3C-SiC was studied in non-SCC DFTB (tight binding), where its energy difference ΔE with respect to the P63mc phase equals -5.36 meV/atom. 15R-ZnS was studied in GGA-PBE, where its energy difference ΔE with respect to the P63mc phase equals -0.42 meV/atom.